DFT results

O vacancy with added F near the interface of SiO2 on the polar faces of 4H-SiC, 5.0 Å into the amorphous SiO2 from interface 1, the Si face, (0001), of 4H-SiC against SiO2 | HISS (remark: one site in one model; the same calculation in HSE06 missed its lab check) | trap energy E_T − E_V for the +1/0 transition, with E_V of 4H-SiC 2.69 eV